[rSCAN] Cd3HgSb4P4 in R3m, rhombohedral (remark: doubtful): density of states within about 0.4 eV of the Fermi level = 0.364 states/eV per atom
[LDA+SOC] ordered ReS0.5Te1.5 in P-3m1, trigonal: density of states within about 0.4 eV of the Fermi level = 0.797 states/eV per atom
[HSE03] NiRhSi4 in P4/mmm, tetragonal (remark: doubtful): density of states within about 0.4 eV of the Fermi level = 0.196 states/eV per atom
[GGA-PBEsol] V2Al2Zn in P-1: density of states within about 0.4 eV of the Fermi level = 0.728 states/eV per atom, highest zone-centre vibration of the computed cell = 346.6 cm⁻¹
[MS1] MgZnCdGe3As6 in P1, triclinic: density of states within about 0.4 eV of the Fermi level = 0.128 states/eV per atom
[rev-vdW-DF2] Sb4Si3GeS4 in I-42m, tetragonal: density of states within about 0.4 eV of the Fermi level = 0.444 states/eV per atom
[LDA] o-MAX TiMo2AlC2: density of states within about 0.4 eV of the Fermi level = 0.434 states/eV per atom
[LDA] Ba2GaTe4 in P21/m, monoclinic: density of states within about 0.4 eV of the Fermi level = 0.103 states/eV per atom